Within RPBE on rescaled r²SCAN geometries, the Ta_Ru-O_i pair in Ru (P6_3/mmc) (supercell: 96 sites, separation: 1.91 Å, shared host neighbors: none, Ru neighbors of O: 3) (remark: not checked against measurements) is found to have a binding energy (positive for attraction) of 0.374 eV. Within PBEsol on rescaled r²SCAN geometries, the Co-C pair (Co on Cu's site and interstitial C) in Cu (Fm-3m) (108-site supercell, 3.11 Å apart, sharing 3 host neighbours, C beside 6 Cu) (remark: not checked against measurements) is found to have a binding energy (positive for attraction) of -0.010 eV.